First-principles data

Ni₂Ir₇ (No. 162), in the Co₇Ni₂ lattice by HISS → N(E) within ~0.2 eV of EF 0.613 states/eV per atom
Zn₂BeMgSe₄ (No. 39) by DFT-HSE06 → cell volume per atom 22 Å³/atom
rutile TaO2 (P42/mnm) by DFT-r2SCAN → cell parameter a 4.961 Å, c-axis length 2.856 Å, density 10.06 g/cm3, average nearest-neighbor distance 2.004 Å [experiment: a = 4.71 Å (δ, tP6), density 9950 kg/m³, or 9.95 g/cm³]
Y2Pd6In (P-3m1) by DFT-PBEsol (remark: doubtful) → N(E) within ~0.2 eV of EF 0.384 states/eV per atom